## In6Ga2Se5S3 [#156]
PBE+D3(BJ) results
reciprocal of the direction-averaged inverse hole effective mass: 0.179 mₑ

## iron dibromide, 2D sheet, +3% biaxial strain in its plane
MACE-MPA-0 (machine-learned potential) results
remark: without LO-TO splitting
ω_max(Γ): 187 cm-1

## YSeH [#187], +0.5% biaxial strain in the (0001) plane
PBE results
reciprocal of the direction-averaged inverse hole effective mass: 0.214 mₑ
E(ε) − E(0): 0.487 meV atom⁻¹
half-trace of the in-plane stress tensor (compression negative): 0.993 GPa

## B3NPAs [#8], at 10 GPa
PBEsol results
average volume per atom: 9.8 Å^3/atom